First-principles data

compound & space group & system & expt. & method & result \\
\hline
cesium dithionate & P6$_3$mc, #186 & - & Cs2S2O6 (hexagonal): density = 3.503 g/cm³ (293 K, X-ray density) & DFT (r2SCAN) & calculated density 3.47 g cm⁻³; formation energy ΔE$_{cp}$ relative to the most competing phases 18 meV/atom; E$_{coh}$ 4.22 eV atom⁻¹ \\
Al$_2$OsRh & I4/mmm, #139 & - & - & DFT (r2SCAN) & mean atomic volume 13.3 Å3/atom \\
FeH$_8$Mg$_2$Sr & P$\bar{3}$m1, #164 & non-spin-polarized & - & DFT (r2SCAN) & mean atomic volume 9.4 Å3/atom \\
NbO$_6$OsRb$_2$ & P6$_3$mc, #186 & - & - & DFT (r2SCAN) & highest magnetic moment on any atom 1.21 μ_B; saturation magnetization 0.00 T; E(lowest non-FM order) − E(FM) -73 meV per magnetic atom \\